Formula, Space group, Functional, Result
GdSnO, No. 12, DFT-r2SCAN, magnetic moment per atom 0.00 μ_B/atom
Ta2Nb3C2N3, P-6m2, DFT-PBEsol, formation enthalpy -0.91 eV/atom